Simulation summary

BaSr2Al2MoO9 in #164
functional: r²SCAN
remark: doubtful
direction-averaged hole mass m_h (harmonic mean): 1.233 m_0

CaGa2S2Se2 in Cccm
functional: HSE
calculated band-gap energy: 3.20 eV

Sr4Au4As3P in #44, biaxially strained by -1% in the (001) plane
functional: r²SCAN
volume per atom: 25.7 Å³/atom

Nb2Ga in #139
functional: r²SCAN
(ρλ)_ab: 13.12 10⁻¹⁶ Ω m²
ρλ along the c-axis: 8.642 10⁻¹⁶ Ω m²

SnMgSe2 in #186
functional: r2SCAN+rVV10
remark: without LO-TO splitting
top zone-centre optical mode: 306 cm^-1

weberite-type La3TaO7 in Cmcm, -3% uniaxial strain along [010]
functional: r²SCAN
ε_s: 41.3

YAuCu in I4mm
functional: r2SCAN+SOC
volume per atom: 19.2 Å³/atom

SrScZn4 in #47, in the unit cell of CaScZn4
functional: HSE
lowest optical-branch frequency at the BZ center (negative for an imaginary mode): 86.78 cm^-1

Ce3GaN in #221
functional: PBEsol+SOC
magnetic moment per atom: 0.33 μB/atom

Na2ZrAs2 in #164
functional: PBEsol+SOC
calculated band-gap energy: 0.00 eV

ScTiP2 in #141
functional: HSE
mean density of states in a window of roughly ±0.2 eV centred on E_F: 0.375 states/eV per atom

In4B2As3Sb3 in #156
functional: GGA-PBEsol
bulk modulus B_0: 54 GPa